Computed values

| Crystal | Case | Functional | Remark | Result |
|---|---|---|---|---|
| a-InGaZnO₄ at a low density of 4.75 g/cm³ | In atom (with a share of the trapped electrons; neighbours O at 2.13, 2.16, 2.16 and 2.20 Å; nearest metal In at 2.84 Å; 1.89 Å from the defect) at an O vacancy holding one H (charge -1; as H on metal; the missing O was bonded to 3 In; nearest metals In at 1.6 Å, In at 1.9 Å, In at 2.1 Å, Zn at 3.0 Å and Zn at 3.3 Å) | LAK ΔSCF on r2SCAN geometries | not checked against measurements; a learned potential made the glass; it may ionize in a larger cell; metals trap two of the electrons, and in HSE06 such forms are almost never as stable as charge +1; without the cell's charged background, about 0.2 eV higher per unit of positive charge | core-level In 3d binding-energy shift (relative to its element's mean in the defect-free film) -0.89 eV |
| N_O in amorphous In-Ga-Zn-O (In:Ga:Zn = 1:2:1) | mean over sites | HSE | a learned potential made the glass; not checked against measurements, and a related check on crystals missed | transition level above valence band (+1/-1) 1.76 eV |